crystal, symmetry, case, functional, remark, result
"tetragonal (P42/nmc) HfO2 with La on 12.5% of the cation sites and compensating vacancies on 3.12% of the O sites, with the dopants filling adjacent cation planes in turn, normal to the polar phase's b axis", -, "stress-free, Hf28La4O62 cell", DFT-PBEsol, "not checked against measurements; the tetragonal cell is distorted, and is tetragonal only on average", calculated energy band gap (counting any defect levels) 3.8 eV
Pd_3 cluster on a 1T-PtSe2 monolayer, -, "lowest form found, unreacted with the surface", DFT-PBEsol, "the same calculation in r2SCAN+rVV10 missed its lab check; a much lower form may have been missed; rests on an intact structure that is metastable against reacting with the surface; the heaped form may be barely stable, or a saddle", "energy gain per atom on clustering of isolated adatoms (positive if clustering is favorable) 0.24 eV; binding energy of one atom to the rest of the adsorbed cluster, relative to an isolated adatom (positive if bound) 0.53 eV; energy per atom relative to the bulk metal 1.36 eV; cluster binding energy per atom with respect to atoms in vacuum (> 0 if bound) 3.08 eV"
α-cristobalite SiO2(101) with 4.9 single silanols per nm², -, "band of the bend of OH bonded to Si (mixed with the Si-O stretch of OH bonded to Si; motion of the slab's own bonds; 5 modes per cell) at the reacting site after the step O-MoOCl3* + NH3 → O-MoOCl2(NH2)* + HCl (earlier: MoOCl4 binds at O-H and loses Cl as HCl), 1.6 nm² cell", r²SCAN+rVV10, such values missed their lab check in r2SCAN+rVV10; the product may have lower forms, intensity-weighted mean harmonic frequency 980 cm^-1
Y-doped polar orthorhombic HfO2 (Pca2₁) with Y on 6.25% of cation sites and charge-compensating vacancies on 1.56% of O sites, -, "(001) film at +2% biaxial strain, one quasi-random Hf30Y2O63 cell, uniform polarization reversal with oxygen crossing the cation planes, through Pbcm", DFT-PBEsol, the same calculation in r2SCAN+rVV10 missed its lab check; real films switch at far lower fields, "intrinsic coercive field for forward switching, from the steepest slope of the energy path 17.7 MV/cm; backward intrinsic coercive field (maximum-slope estimate from the switching path) 17.3 MV/cm"
a 4-atom Bi cluster on bare wurtzite ZnO(10-10), -, lowest flat-lying form, r²SCAN+rVV10, -, "r_min(Bi-Bi) within the cluster 3.04 Å; shortest adsorbate–O(surface) distance 2.17 Å; cluster charge by Bader (QTAIM) partitioning 0.86 e; cluster-projected net spin moment, Hirshfeld scheme 0.0 Bohr magnetons; E_adh, frozen free-cluster reference (positive = bound) 4.49 eV"
A-type lanthana, -, "C_O center, net spin 0 μB at charge +4 and 1 μB at charge +3, in a metastable form at charge +3", DFT-HSE06, it has rearranged away from the named sites; one charge is never the lowest (negative U); an unsure charge correction, ΔQ (+4/+3) 3.54 amu^½ Å; largest single-atom relaxation between charge states +4 and +3 0.16 Å
•Ge≡Ge3 defect near the HfO2/Ge(001) interface, -, "0.7 Å into the Ge from interface 2, the lower (001) face of Ge against HfO2, total charge 0, reaction: Ge• + HCl → Ge-Cl + H", RPBE, one path at one site in one model; not checked against measurements, "ΔE of reaction, isolated reactants to isolated products 1.71 eV"
N-atom adlayer on NiAl(110) (Al/Ni-terminated), -, 10.0 N atoms/nm², BEEF-vdW on rescaled rev-vdW-DF2 geometries, "the same calculation in rev-vdW-DF2 missed its lab check on pure metals; the layer reconstructs the surface, and other reconstructions may be lower; metastable, as a structure with a displaced host atom lies over 1 eV lower", "layer adsorption energy per N atom, referenced to NH3(g) minus 3/2 H2(g), exothermic negative 1.02 eV"
amorphous Hf2Si2O5N2 network, -, "reaction Si-O + HCl → Si-Cl + H-O of one molecule with one Si-O bond, at one 1.61 Å bond picked for a low transition state, with the attacked Si bonded to 3 O and 1 N, and the leaving O to 2 Si at an angle of 176° to the bond", r²SCAN on r²SCAN+rVV10 geometries, "barely checked against measurements; a learned potential made the glass; probably about 0.2 eV too low, to judge by coupled cluster on molecules; the search is unsure in glasses with a metal; includes the molecule's move from another atom, where it may react more easily; the attacked bond doesn't fully break; a higher saddle may lie on the way", activation energy Ea from the lowest-energy pre-reaction state at the bond 0.79 eV
amorphous oxide with a metal composition of In:Ga:Zn = 1:4:1, -, "O atom (bonded to 1 In and 2 Ga; to 2 In and 2 Ga without the defect; 2.36 Å from the defect) at interstitial H (charge -1; as a hydroxyl; nearest metals Ga at 2.5 Å, Zn at 2.7 Å, In at 2.7 Å, Ga at 3.0 Å and In at 3.0 Å)", HSE06 on r²SCAN geometries, "such values missed their lab check; a learned potential made the glass; it may ionize in a larger cell; metals trap two of the electrons, and in HSE06 such forms are almost never as stable as charge +1; includes a lasting rearrangement of the glass", ¹⁷O quadrupole coupling constant (C_Q) 5.18 MHz
gas-phase reaction ZrCl3(NH2) → ZrCl3 + NH2, -, -, a collision-limit estimate on CCSD(T)//PBE0-D3(BJ), not checked against measurements, log10 of an upper bound on the high-pressure rate constant in s⁻¹ at 200 °C -28.1
hydroxyl-terminated α-Al2O3(0001) at a bridging OH coverage of 15.3 nm⁻², -, "N atom (bonded to 2 C and Al; accepting an H bond from O; one of 3 alike) of intact adsorbed Al(NMe2)3, coverage 0.73 per nm²", r²SCAN on r²SCAN+rVV10 geometries, -, "Bader effective charge of nitrogen in the ground state -1.46 e; Bader charge on N in the core-hole state, including the charge of the hole -1.29 e; number of electrons gained by the adsorbate on core-hole formation from Bader analysis, which overestimates the charge transfer 0.13; max–min spread in initial-state N 1s chemical shifts among like atoms 0.50 eV"
H monomer on Nb(100), -, -, RPBE, not checked against measurements, energy of adsorption from the free atom (negative for stable adsorption) -2.866 eV
o-hafnia, Pca21, "Ta_Hf center, charge -2, spin 1/2, about C1 symmetry, nucleus: Hf with 7 O at 2.04 to 2.24 Å, 3.38 Å from the atom with the most spin", DD-PBE0 on HSE06 geometries, this charge is never the stable one; the electron may be partly the host's own, net unpaired spin inside the atomic Voronoi polyhedron 0.009 electrons
Si3H8* → SiH3SiH2* + SiH3* on CoSi2(111) with Si termination and a CO precoverage of 3.6 per nm², -, 1.12 nm² cell, optB88-vdW//rev-vdW-DF2, the same calculation in rev-vdW-DF2 missed its lab check on clean surfaces' barriers; an adsorbed state may be short-lived, activation energy of the reverse reaction from the separately adsorbed products 1.66 eV
"reaction of gaseous Nb(CH3)3Cl2 with 9/4 SiH3CH3(g) to give solid NbSi2, 1/4 SiCl2(g), 21/4 CH4(g) and 3/2 HCl(g)", -, -, ωB97M-V with measured sublimation enthalpies and rev-vdW-DF2's formation energy of the solid, this method missed its lab check, ΔH_rxn(298 K) -4.36 eV
"AlN(10-10) with one OH on each top Al and one H on each top N, after adsorption of 6.5 HCl per nm²", -, 0.93 nm² cell, r²SCAN+rVV10, "a rebuilt layer, which a real surface needn't reach; from a provisional projection; the starting surface has a lower form", "average Al-N back-bond ICOHP after surface modification (unbroken bonds, surface Al with 1 added Cl) -5.11 eV"
a-InGaO (In:Ga = 1:1), -, "O atom (bonded to 3 Ga at 1.84 to 2.01 Å), defect-free, quenched sample 5", LAK on r²SCAN geometries, such values missed their lab check; a learned potential made the glass, ¹⁷O quadrupole coupling constant (C_Q) 4.74 MHz
amorphous oxide with a metal composition of In:Ga:Zn = 4:1:1, -, "Zn atom (bonded to 4 O; to 5 O without the defect; 2.39 Å from the defect) at an O vacancy (charge 0; the missing O was bonded to 3 In and 2 Zn; nearest metals In at 1.5 Å, In at 2.3 Å, In at 2.4 Å, Zn at 2.4 Å and Zn at 2.5 Å)", LAK on r²SCAN geometries, such values missed their lab check; a learned potential made the glass, zinc-67 quadrupolar coupling C_Q 19.2 MHz
a single Sb adatom at a close-packed step of V(110), -, -, transition-state theory on PBEsol, the same calculation in r2SCAN+rVV10 missed its lab check on barriers, hop-over (roll-over) step-descent rate per path at 25 °C 1.3e-07 s⁻¹; hop-over (roll-over) step-descent rate per path at 100 °C 0.00096 s⁻¹; hop-over (roll-over) step-descent rate per path at 250 °C 24 s⁻¹; hop-over (roll-over) step-descent rate per path at 400 °C 6600 s⁻¹
ruthenium (Ru), P63/mmc, "foreign Co atom on the (0001) crystal face, unreconstructed, with the B step (close-packed, with a triangular microfacet), on the vicinal (01-19) surface with terraces 10.5 Å wide on average, between A and B steps in turn, one Co per 8.1 Å of step, with Co as an adatom on the terrace, in an hcp hollow", LDA on rescaled PBEsol geometries, -, μ(Co) 1.3 Bohr magnetons
AuAl2, Fm-3m, "Y on Al's site, rich limits set by the pure elements or spontaneous vacancies, ignoring other compounds", optB86b-vdW on r²SCAN geometries, not checked against measurements; may not be converged with the cell's size, dissolution energy of Y from bulk Y (Au-rich) -0.23 eV; dissolution energy of Y from bulk Y (Al-rich) 0.43 eV
amorphous In-Ga-Zn oxide (In:Ga:Zn = 4:2:3), -, "O atom (bonded to 2 In and 1 Ga; 3.41 Å from the defect) at an O vacancy (charge +2; the missing O was bonded to 2 In, 1 Ga and 1 Zn; nearest metals In at 2.1 Å, Zn at 2.3 Å, Ga at 2.5 Å, In at 2.7 Å and In at 3.4 Å)", DFT-r2SCAN, such values missed their lab check; a learned potential made the glass, ¹⁷O quadrupole coupling constant (C_Q) 3.49 MHz; EFG asymmetry parameter η 0.72
the reaction MoO2(acac)2* + H* → MoO2(acac)* + Hacac* on Mo(321) precovered with 7.8 H per nm², -, "1.67 nm² cell, Hacac: acetylacetone (enol), acac: acetylacetonate", RPBE//rev-vdW-DF2, "the barrier may be far too high, as the path may not begin at the reactant's lowest pose; the clean surface was searched harder than the layer; DFT didn't follow the whole path; the clean surface's cell may differ in width; the clean surface's value is doubtful; it binds differently on the clean surface", "change in transition-state energy from the clean surface, with both energies relative to the gas 0.88 eV"
amorphous oxide with a metal composition of In:Ga:Zn = 1:2:1, -, "O atom (bonded to 1 In, 1 Ga and 1 Zn; 3.31 Å from the defect) at an O vacancy (charge 0; the missing O was bonded to 1 In, 1 Ga and 1 Zn; nearest metals Ga at 1.6 Å, Zn at 1.8 Å, In at 2.5 Å, Zn at 3.2 Å and Ga at 3.3 Å)", HSE06 on r²SCAN geometries, such values missed their lab check; a learned potential made the glass, ¹⁷O quadrupole coupling constant (C_Q) 5.69 MHz
"Ta(NtBu)(NEt2)3 adsorbed on Ge(100)-(2×1), with one OH and one H on each dimer, and every OH on the same side of the row", -, "coverage 0.39 per nm², reacted: TaC16H40N4 (with H from the surface, on O)", ωB97M-V//r²SCAN+rVV10, not checked against measurements; other products may be lower, reactive adsorption energy relative to the gas-phase molecule (negative = exothermic) -1.98 eV
transition state for gas-phase oxidative addition of SiH2Cl2 to CoH(PF3)3 to give CoH(SiH2Cl)Cl(PF3)3, -, singlet path, ωB97X-D3(BJ), -, unsigned imaginary frequency νi 101 cm^-1; q_Hirshfeld (first reactant fragment) 0.09 e
"TiO2 (anatase, clean (101) surface)", -, "reaction Ti(OiPr)4 → Ti(OiPr)3* + OiPr* (dissociative adsorption), 1.16 nm² cell", HSE06-D3(BJ)//r²SCAN+rVV10, r2SCAN+rVV10 missed its lab check on barriers; a higher saddle may lie on the way; crowded by its periodic images; the saddle covers only a later part of the step; the saddle covers only part of the step, reverse activation barrier Ea(rev) 0.25 eV
SiH2I2* → SiHI2* + H* on I-precovered Ni/Si-terminated NiSi(111) (5.2 I/nm²), -, 1.16 nm² cell, RPBE//rev-vdW-DF2, "the layer rearranges into a higher form than its reference, and a lower one may exist", transition-state energy relative to the gas-phase reactant 1.97 eV
amorphous InGaZnO4 with 6.9 OH per nm², -, "band of the bend of OH bonded to Ga and In (the 3rd highest in wavenumber of 4 such; 2 modes per cell) at the reacting site before the step O-H* + O-AlCl2* → (O)2AlCl* + HCl (earlier: AlCl3 monomer binds at O-H and loses Cl as HCl), 1.2 nm² cell", DFT-PBEsol, "not checked against measurements; one small patch, and a learned potential made the glass; other bonds also changed, which the equation doesn't show", surface-normal component of the infrared intensity per cell 22 km/mol
cubic Y2O3, Ia-3, "Sn on Y's site, charge -2, spin 1/2, on the Y site with 6 O at a mean 2.28 Å, about C3 symmetry, nucleus: O with 4 Y at 2.26 to 2.32 Å, 4.64 Å from the atom with the most spin, mean of 3 alike", r²SCAN on HSE06 geometries, this charge is never the stable one, ¹⁷O quadrupolar coupling constant CQ -0.88 MHz; net unpaired spin inside the atomic Voronoi polyhedron 0.002 electrons
a-InGaO (In:Ga = 1:5), -, "O atom (bonded to 2 In and 1 Ga; to 2 In and 2 Ga without the defect; 2.08 Å from the defect) at interstitial H (charge +1; as a hydroxyl; nearest metals Ga at 2.4 Å, Ga at 2.5 Å, Ga at 2.9 Å, In at 3.0 Å and Ga at 3.1 Å)", HSE06 on r²SCAN geometries, such values missed their lab check; a learned potential made the glass; includes a lasting rearrangement of the glass, ¹⁷O quadrupole coupling constant (C_Q) -3.60 MHz